Relaxed structures from a DFT study of interstitial C at the threading screw (c-type) dislocation in AlN (P63mc)

They can include metastable forms and reference structures, such as a clean host or a free molecule. Learned potentials proposed many of the starting structures, and made any amorphous part.

The defect in the dipole's cell (Al336CN336, charge +1, net moment 1 μB), relaxed in r2SCAN:
673
Lattice="17.0646 -18.8737 2.4891 20.2065 18.8737 -2.4891 0 0 9.9566" pbc="T T T"
N 26.64 11.697 -1.425
N 17.375 11.664 -1.33
N 15.829 14.323 -1.324
N 20.456 11.69 -1.208
N 23.548 11.702 -1.241
N 18.9 14.402 -1.113
N 22 14.405 -1.061
Al 14.23 9.871 -1.013
Al 26.665 9.9 -0.879
Al 15.803 7.211 -0.814
Al 17.353 9.872 -0.762
Al 15.793 12.528 -0.83
N 20.437 17.106 -0.818
Al 25.1 7.22 -0.739
Al 20.452 9.885 -0.651
Al 23.554 9.901 -0.69
Al 25.114 12.589 -0.682
Al 18.902 7.183 -0.636
Al 22.006 7.191 -0.609
Al 18.896 12.579 -0.63
Al 22.003 12.588 -0.58
Al 17.35 4.497 -0.541
Al 23.561 4.497 -0.49
Al 17.329 15.267 -0.537
Al 20.453 4.494 -0.442
Al 20.447 15.276 -0.406
Al 18.898 1.806 -0.205
Al 21.987 1.804 -0.173
Al 25.059 1.798 -0.203
N 4.907 4.504 -0.113
N 31.027 1.734 0.015
Al 17.311 -0.882 0.116
Al 20.415 -0.89 0.119
Al 1.788 0.885 0.067
Al 4.889 0.885 0.079
Al 35.936 0.879 0.089
N 7.977 4.611 0.097
Al 14.122 -0.92 0.208
Al 23.487 -0.901 0.186
Al 7.934 0.929 0.246
Al 32.744 0.889 0.191
N 9.332 2.072 0.17
N 32.802 4.499 0.153
Al 26.496 -0.978 0.402
N 9.598 7.2 0.412
Al 15.77 -3.578 0.504
Al 6.448 3.594 0.478
N 11.067 -4.49 0.597
Al 25.052 -3.634 0.588
Al 29.589 -1.466 0.589
N 11.159 4.495 0.594
N 29.687 4.542 0.648
N 11.156 9.888 0.561
N 29.748 -4.523 0.708
Al 11.062 1.498 0.674
Al 12.668 -3.521 0.827
Al 31.281 3.569 0.837
Al 7.976 6.342 0.813
N 12.71 7.194 0.77
Al 26.596 -6.367 0.929
Al 9.445 3.766 0.884
N 28.178 7.219 0.865
N 14.258 9.888 0.888
N 7.974 -4.475 1.048
Al 28.056 -3.769 1.024
N 31.407 -1.946 1.021
N 12.876 1.955 1.045
N 26.627 9.894 1.02
N 14.286 4.545 1.107
N 26.59 4.545 1.144
N 15.82 7.2 1.086
N 17.364 9.885 1.137
N 15.812 12.575 1.066
Al 11.133 -6.271 1.174
N 9.559 -1.73 1.214
N 28.104 1.887 1.249
Al 11.117 6.293 1.175
N 25.068 7.213 1.156
N 20.449 9.891 1.249
N 23.533 9.906 1.209
N 25.085 12.604 1.219
Al 9.572 -8.97 1.308
Al 29.732 -6.323 1.289
N 4.896 -4.468 1.336
Al 29.78 6.33 1.253
N 18.906 7.173 1.264
N 21.994 7.184 1.293
Al 12.672 8.985 1.33
N 18.904 12.6 1.27
N 21.993 12.605 1.319
N 17.353 4.465 1.359
N 23.541 4.48 1.413
N 17.357 15.307 1.36
Al 8.014 -6.286 1.544
Al 9.563 -3.609 1.504
N 6.424 -1.768 1.518
N 20.45 4.467 1.46
Al 28.22 9.01 1.456
Al 14.223 11.673 1.481
N 20.448 15.302 1.492
Al 31.307 -3.663 1.58
N 34.367 -1.748 1.6
N 15.775 1.743 1.594
Al 12.706 3.673 1.566
Al 28.189 3.722 1.583
Al 14.238 6.334 1.585
Al 26.649 6.35 1.647
Al 15.789 8.993 1.629
N 3.341 -1.766 1.654
N 18.888 1.763 1.697
N 21.992 1.766 1.73
N 25.06 1.789 1.682
Al 25.098 9.007 1.72
Al 17.348 11.667 1.747
Al 26.649 11.668 1.659
Al 15.801 14.34 1.726
Al 29.553 0.947 1.818
Al 17.338 6.288 1.825
Al 18.897 8.978 1.806
Al 22 8.99 1.84
Al 23.551 11.693 1.838
Al 6.464 -3.601 1.907
Al 15.777 3.6 1.928
Al 20.448 6.287 1.929
Al 23.551 6.302 1.879
Al 20.448 11.682 1.868
N 17.308 -0.932 2.011
N 20.426 -0.927 2.019
N 1.791 0.925 1.968
N 4.894 0.932 1.984
N 35.948 0.93 1.984
Al 25.102 3.63 2.015
Al 18.894 14.373 1.965
Al 22.001 14.38 2.017
Al 3.352 -3.596 2.063
N 14.1 -0.976 2.129
N 23.521 -0.927 2.087
N 7.941 0.943 2.11
N 32.77 0.99 2.102
Al 18.889 3.595 2.097
Al 21.999 3.6 2.126
Al 7.882 -0.884 2.215
Al 32.733 -0.942 2.183
N 29.443 -0.766 2.227
Al 10.675 -0.721 2.196
Al 14.14 0.944 2.198
N 18.855 -14.38 2.316
N 18.875 -3.614 2.282
N 21.988 -3.616 2.318
Al 4.888 -0.908 2.324
N 26.55 -0.92 2.259
Al 35.944 -0.909 2.335
Al 26.592 0.916 2.306
Al 20.449 17.065 2.254
N 15.724 -14.381 2.393
N 15.757 -3.616 2.399
Al 1.792 -0.908 2.356
Al 17.321 0.907 2.356
Al 20.435 0.906 2.407
Al 23.534 0.912 2.434
N 10.971 0.996 2.432
N 6.468 3.62 2.383
N 17.307 -11.692 2.5
N 20.421 -11.685 2.482
N 18.872 -8.994 2.522
N 17.32 -6.3 2.499
N 20.431 -6.3 2.458
N 25.099 -3.622 2.491
N 23.521 -11.65 2.611
N 15.765 -9 2.624
N 21.98 -8.985 2.566
N 23.547 -6.309 2.569
N 14.191 -11.677 2.667
N 14.212 -6.332 2.69
N 12.641 -3.675 2.731
Al 15.745 -1.767 2.741
Al 18.87 -1.785 2.691
Al 21.973 -1.789 2.73
Al 3.348 1.782 2.66
Al 34.428 1.776 2.735
N 9.551 3.692 2.744
N 31.324 3.772 2.714
N 8.023 6.322 2.713
Al 17.304 -15.297 2.849
Al 20.412 -15.297 2.843
N 25.104 -8.994 2.755
N 26.661 -6.301 2.83
Al 6.43 1.785 2.768
N 12.645 -8.978 2.873
Al 20.427 -4.485 2.94
N 28.2 -3.584 2.909
Al 25.056 -1.789 2.877
Al 14.191 -15.296 2.999
Al 18.869 -12.601 3.022
N 11.077 -11.657 2.971
Al 17.329 -4.48 2.979
Al 23.527 -4.495 3.043
Al 9.491 1.846 3.045
Al 4.903 4.482 2.962
Al 15.766 -12.597 3.111
Al 21.966 -12.591 3.079
Al 17.33 -9.901 3.138
Al 20.423 -9.894 3.112
Al 18.879 -7.189 3.08
Al 21.973 -7.187 3.119
N 11.085 -6.289 3.074
Al 28.207 -1.699 3.111
N 11.16 6.27 3.076
N 29.75 6.364 3.145
Al 23.514 -9.876 3.236
N 9.533 -8.971 3.205
Al 15.791 -7.202 3.193
N 29.778 -6.274 3.189
Al 14.245 -4.531 3.18
Al 31.524 2.036 3.209
Al 7.974 4.517 3.229
Al 32.918 4.585 3.219
N 12.71 8.963 3.23
Al 12.664 -12.576 3.346
Al 14.229 -9.884 3.31
Al 25.076 -7.197 3.307
Al 26.616 -4.49 3.338
Al 12.731 -1.952 3.319
N 7.953 -6.318 3.443
N 9.421 -3.717 3.374
N 28.192 9.019 3.356
N 14.27 11.658 3.38
Al 26.633 -9.886 3.49
Al 12.682 -7.186 3.47
N 31.34 -3.542 3.5
N 29.77 1.473 3.545
N 12.676 3.518 3.464
N 28.122 3.803 3.457
N 14.254 6.265 3.48
N 26.614 6.362 3.544
Al 9.564 7.182 3.482
N 15.814 8.965 3.527
Al 11.126 -9.869 3.606
Al 28.188 -7.193 3.609
N 25.079 9.01 3.619
Al 11.123 9.872 3.64
N 17.379 11.658 3.643
N 26.632 11.687 3.559
N 15.86 14.337 3.612
Al 11.102 -4.499 3.662
Al 11.075 4.488 3.691
Al 29.807 4.591 3.709
N 17.357 6.26 3.724
N 18.914 8.963 3.705
N 22.001 8.98 3.741
N 23.545 11.706 3.738
Al 9.567 -7.189 3.828
Al 29.725 -4.488 3.775
N 6.423 -3.57 3.816
N 10.965 -1.374 3.796
N 15.798 3.558 3.819
N 20.456 6.264 3.829
N 23.545 6.274 3.782
N 20.458 11.686 3.769
N 25.106 3.584 3.92
Al 12.664 7.177 3.86
Al 28.223 7.239 3.939
N 18.913 14.391 3.866
N 22.006 14.406 3.918
N 3.334 -3.569 3.963
N 18.903 3.567 3.996
N 22.008 3.567 4.026
Al 14.229 9.863 3.968
N 7.901 -0.866 4.062
N 32.827 -0.842 4.12
N 14.138 0.865 4.113
Al 28.127 2.101 4.149
Al 26.659 9.897 4.103
Al 15.805 12.532 4.139
Al 7.964 -4.583 4.164
Al 9.286 -2.048 4.201
N 4.876 -0.875 4.223
N 35.965 -0.873 4.232
N 17.328 0.875 4.249
N 26.718 0.936 4.211
Al 14.205 4.479 4.161
Al 26.627 4.623 4.238
Al 15.782 7.177 4.164
Al 25.089 7.237 4.239
Al 17.347 9.862 4.215
N 20.456 17.106 4.157
N 1.791 -0.878 4.255
N 20.459 0.878 4.306
N 23.587 0.88 4.336
Al 12.472 1.764 4.272
Al 18.894 7.176 4.341
Al 20.449 9.881 4.327
Al 23.548 9.906 4.289
Al 25.113 12.593 4.297
Al 4.897 -4.495 4.415
Al 31.381 -1.919 4.424
Al 17.325 4.485 4.435
Al 22.001 7.19 4.371
Al 18.9 12.57 4.35
Al 22.003 12.589 4.399
Al 17.352 15.255 4.445
Al 20.449 4.489 4.536
Al 23.563 4.498 4.497
N 15.817 -1.821 4.636
N 18.91 -1.811 4.59
N 22.035 -1.811 4.632
Al 34.403 -1.81 4.631
N 3.379 1.809 4.561
Al 15.721 1.799 4.614
N 34.508 1.828 4.63
Al 20.456 15.275 4.572
N 17.305 -15.261 4.75
N 20.419 -15.263 4.743
Al 3.344 -1.805 4.739
Al 6.429 -1.804 4.654
N 6.515 1.807 4.67
N 20.452 -4.501 4.84
N 25.201 -1.804 4.78
Al 18.882 1.802 4.765
Al 22.014 1.803 4.804
Al 25.163 1.803 4.753
N 14.191 -15.246 4.897
N 18.873 -12.58 4.922
N 17.34 -4.504 4.878
N 23.577 -4.504 4.945
N 9.701 1.851 4.903
N 4.935 4.494 4.865
N 15.76 -12.569 5.011
N 21.983 -12.573 4.98
N 17.329 -9.894 5.038
N 20.435 -9.888 5.012
N 18.888 -7.196 4.98
N 21.998 -7.193 5.019
Al 1.827 0.884 5.049
N 31.751 2.169 5.03
N 23.544 -9.879 5.134
N 15.793 -7.218 5.091
N 14.273 -4.603 5.075
Al 17.359 -0.883 5.083
Al 20.46 -0.887 5.095
Al 4.934 0.881 5.069
Al 36.027 0.878 5.077
N 8.057 4.507 5.119
N 32.926 4.656 5.119
Al 17.313 -17.091 5.151
N 12.664 -12.5 5.235
N 14.215 -9.859 5.208
N 25.117 -7.202 5.203
N 26.706 -4.503 5.226
N 12.916 -2.063 5.152
N 28.529 -1.73 5.196
Al 14.314 -0.923 5.233
Al 23.587 -0.888 5.162
Al 8.127 0.921 5.175
Al 33.032 0.924 5.225
Al 26.788 -0.909 5.328
Al 30.16 1.428 5.303
Al 18.87 -14.396 5.394
N 26.668 -9.896 5.388
N 12.654 -7.183 5.371
Al 18.896 -3.58 5.36
Al 22 -3.587 5.394
N 9.611 7.18 5.379
Al 15.775 -14.388 5.474
N 11.098 -9.849 5.502
N 28.236 -7.21 5.506
Al 20.437 -6.283 5.536
Al 15.8 -3.59 5.465
Al 6.475 3.575 5.472
N 11.156 9.861 5.538
Al 17.333 -11.695 5.579
Al 20.424 -11.693 5.56
Al 18.884 -8.988 5.599
Al 21.975 -8.985 5.645
Al 17.345 -6.284 5.573
Al 23.537 -6.291 5.647
N 11.09 -4.485 5.562
Al 25.108 -3.593 5.578
Al 11.183 -1.494 5.65
N 11.182 4.49 5.585
N 29.815 4.642 5.602
Al 14.247 -11.651 5.744
Al 23.512 -11.677 5.697
Al 15.802 -8.992 5.705
N 9.538 -7.177 5.728
N 29.832 -4.528 5.668
Al 25.081 -8.997 5.831
Al 14.275 -6.335 5.782
Al 9.58 3.52 5.806
Al 8.016 6.282 5.783
N 12.708 7.176 5.756
N 28.192 7.241 5.843
Al 26.643 -6.306 5.897
Al 12.804 -3.76 5.86
Al 28.231 -3.59 5.926
Al 31.462 3.796 5.897
N 14.263 9.863 5.866
Al 12.688 -8.968 5.95
N 9.371 -1.948 6.013
N 28.543 2.177 5.965
N 14.276 4.476 6.043
N 26.638 9.918 6.002
N 15.842 12.528 6.037
Al 11.143 -11.631 6.052
Al 11.132 -6.283 6.137
N 7.962 -4.537 6.068
N 26.636 4.568 6.134
N 15.817 7.175 6.059
N 25.077 7.222 6.137
N 17.372 9.862 6.113
N 12.693 1.732 6.208
Al 11.115 6.271 6.166
Al 29.817 6.395 6.223
N 18.912 7.166 6.242
N 20.456 9.886 6.229
N 23.539 9.911 6.188
N 25.097 12.617 6.196
Al 9.577 -8.965 6.282
Al 29.741 -6.317 6.277
N 4.895 -4.461 6.315
N 31.413 -1.869 6.272
N 17.358 4.467 6.337
N 22.007 7.174 6.273
Al 12.675 8.967 6.308
N 18.913 12.59 6.251
N 22 12.607 6.298
N 23.584 4.449 6.399
N 20.467 4.461 6.438
Al 28.227 9.03 6.436
N 17.366 15.29 6.351
Al 8.009 -6.324 6.546
Al 9.541 -3.668 6.532
N 34.439 -1.778 6.532
N 15.828 1.771 6.517
Al 12.686 3.612 6.497
Al 28.286 3.867 6.549
Al 14.234 6.287 6.539
Al 14.238 11.647 6.452
N 20.458 15.303 6.47
Al 31.341 -3.729 6.595
N 3.358 -1.762 6.64
N 6.471 -1.739 6.551
Al 26.657 6.371 6.631
Al 15.792 8.972 6.602
Al 26.672 11.704 6.637
N 25.223 1.689 6.675
N 18.914 1.765 6.666
N 22.034 1.757 6.705
Al 25.106 9.019 6.699
Al 17.363 11.642 6.727
Al 15.836 14.274 6.733
Al 29.843 -1.094 6.771
Al 17.343 6.285 6.803
Al 18.905 8.969 6.784
Al 22.009 8.986 6.817
Al 20.458 11.678 6.847
Al 23.562 11.699 6.816
Al 6.47 -3.595 6.886
Al 15.786 3.604 6.905
Al 20.457 6.282 6.907
Al 23.568 6.287 6.856
Al 18.906 14.368 6.943
Al 3.358 -3.593 7.047
N 17.354 -0.931 6.987
N 20.457 -0.929 6.994
N 29.934 0.725 6.99
N 1.808 0.926 6.95
N 4.935 0.934 6.964
N 35.961 0.924 6.982
C 28.572 1.261 7.045
Al 25.164 3.577 6.987
Al 22.012 14.383 6.995
N 17.343 -17.06 7.051
N 23.573 -0.952 7.059
N 14.306 -0.941 7.099
N 32.865 0.917 7.095
N 8.146 0.98 7.095
Al 18.901 3.596 7.071
Al 22.02 3.592 7.105
N 26.701 -1.147 7.245
Al 8.105 -0.94 7.162
Al 32.935 -0.92 7.209
Al 11.579 0.715 7.186
Al 14.371 0.885 7.21
Al 20.459 17.067 7.238
N 18.879 -14.377 7.294
N 18.891 -3.613 7.26
N 21.999 -3.626 7.294
Al 1.808 -0.907 7.338
Al 4.924 -0.905 7.308
Al 35.976 -0.916 7.327
Al 17.363 0.909 7.329
N 15.77 -14.358 7.373
N 20.437 -6.306 7.437
N 15.781 -3.617 7.371
N 11.271 -1.001 7.416
Al 20.459 0.905 7.38
Al 23.574 0.891 7.401
N 6.487 3.616 7.367
N 17.325 -11.682 7.48
N 20.434 -11.69 7.461
N 18.88 -8.994 7.5
N 21.986 -9.002 7.544
N 17.332 -6.3 7.474
N 23.543 -6.332 7.546
N 25.096 -3.687 7.471
Al 26.623 0.675 7.512
N 23.544 -11.688 7.593
N 14.233 -11.623 7.645
N 15.78 -8.982 7.605
Al 3.368 1.782 7.636
N 25.102 -9.022 7.727
N 14.231 -6.313 7.682
N 12.699 -3.689 7.72
Al 18.896 -1.785 7.672
Al 21.988 -1.797 7.705
Al 6.5 1.768 7.704
N 9.608 3.676 7.711
N 8.034 6.329 7.675
Al 17.331 -15.292 7.83
Al 20.433 -15.298 7.821
N 26.652 -6.375 7.787
N 28.214 -3.766 7.806
Al 25.053 -1.869 7.847
Al 15.817 -1.783 7.762
Al 34.408 1.77 7.75
N 31.272 3.579 7.77
N 12.658 -8.953 7.85
Al 20.432 -4.49 7.919
Al 4.911 4.473 7.944
Al 14.237 -15.269 7.961
Al 18.88 -12.6 8.002
N 11.116 -11.6 7.954
N 11.091 -6.261 8.039
Al 17.342 -4.484 7.955
Al 23.515 -4.525 8.03
Al 12.758 -1.845 8.028
Al 31.255 1.705 8.02
Al 15.783 -12.581 8.089
Al 21.977 -12.604 8.061
Al 17.337 -9.895 8.119
Al 20.427 -9.901 8.091
Al 18.884 -7.191 8.059
Al 21.971 -7.203 8.098
N 11.162 6.29 8.067
N 29.734 6.294 8.126
Al 23.52 -9.905 8.211
N 9.54 -8.944 8.185
Al 15.803 -7.192 8.181
N 29.779 -6.334 8.178
Al 14.275 -4.512 8.207
Al 8.001 4.529 8.158
Al 32.876 4.48 8.226
N 12.711 8.973 8.208
Al 12.717 -12.496 8.338
Al 14.245 -9.854 8.293
Al 25.066 -7.233 8.279
Al 26.604 -4.591 8.282
Al 9.519 1.953 8.295
N 28.193 9.001 8.334
Al 12.688 -7.167 8.444
N 7.993 -6.257 8.441
N 9.574 -3.515 8.43
Al 28.053 -2.052 8.393
N 12.827 3.718 8.367
N 14.294 6.321 8.44
N 14.263 11.662 8.352
Al 26.631 -9.909 8.465
N 31.412 -3.764 8.452
N 28.137 3.613 8.462
N 26.627 6.314 8.525
Al 9.565 7.183 8.466
N 15.822 8.985 8.503
Al 11.138 -9.833 8.589
Al 28.182 -7.228 8.591
N 29.795 -1.376 8.627
N 25.089 9.001 8.596
Al 11.119 9.865 8.619
Al 11.174 -4.481 8.66
Al 11.146 4.501 8.651
Al 29.774 4.514 8.731
N 17.367 6.271 8.705
N 18.917 8.968 8.685
N 22.004 8.98 8.718
Al 9.584 -7.164 8.82
Al 29.742 -4.555 8.762
N 6.453 -3.553 8.777
N 11.285 1.372 8.781
N 15.825 3.572 8.814
N 20.461 6.267 8.806
N 23.55 6.269 8.755
Al 12.68 7.192 8.826
N 3.351 -3.566 8.944
N 25.096 3.544 8.883
Al 28.222 7.217 8.926
N 18.914 3.568 8.97
N 22.005 3.565 9.003
Al 8.044 -4.472 9.123
Al 31.487 -2.028 9.141
N 8.113 -0.861 9.076
N 32.924 -0.878 9.063
N 14.349 0.866 9.057
Al 9.78 -1.756 9.231
N 1.803 -0.879 9.236
N 4.926 -0.873 9.2
N 35.97 -0.884 9.226
N 17.37 0.875 9.229
Al 12.963 2.049 9.19
Al 14.283 4.586 9.16
Al 26.637 4.558 9.218
N 26.557 0.754 9.343
N 20.449 0.873 9.279
N 23.526 0.858 9.296
Al 28.052 1.901 9.318
Al 4.926 -4.482 9.391
N 3.34 1.81 9.534
Al 6.53 -1.794 9.572
N 18.865 -1.814 9.572
N 21.964 -1.828 9.602
N 6.433 1.825 9.599
N 34.328 1.802 9.65
N 17.307 -15.263 9.731
N 20.428 -15.263 9.721
N 25.012 -1.879 9.73
Al 3.373 -1.801 9.71
N 15.733 -1.808 9.663
Al 34.411 -1.815 9.655
Al 15.818 1.806 9.654
N 20.423 -4.509 9.819
N 14.183 -15.268 9.866
N 18.869 -12.581 9.901
N 17.308 -4.501 9.858
N 23.524 -4.539 9.927
N 12.552 -1.851 9.886
N 15.751 -12.577 9.99
N 21.983 -12.582 9.96
N 17.315 -9.891 10.018
N 20.425 -9.893 9.991
N 18.87 -7.197 9.96
N 21.978 -7.206 9.997
Al 17.317 -17.092 10.135
N 23.532 -9.892 10.109
N 15.762 -7.198 10.078
N 14.191 -4.51 10.098
N 12.638 -12.573 10.238
N 14.199 -9.878 10.193
N 25.081 -7.246 10.18
N 26.597 -4.637 10.181
N 27.884 -2.123 10.191
N 12.636 -7.185 10.343
Al 18.871 -3.583 10.339
Al 15.76 -14.397 10.446
Al 18.87 -14.398 10.372
N 26.662 -9.902 10.367
Al 21.967 -3.596 10.374
Al 20.421 -11.697 10.538
N 11.089 -9.873 10.487
N 28.216 -7.226 10.493
Al 20.422 -6.288 10.515
Al 17.323 -11.697 10.557
Al 18.874 -8.991 10.578
Al 21.967 -8.993 10.622
Al 17.327 -6.281 10.557
Al 23.516 -6.312 10.626
Al 14.226 -11.682 10.728
Al 23.513 -11.685 10.668
Al 15.782 -8.988 10.685
N 9.54 -7.177 10.716
Al 25.067 -9.019 10.81
Al 14.23 -6.287 10.756
Al 12.678 -8.973 10.932
Al 11.124 -11.667 11.035
N 17.282 -17.066 12.033
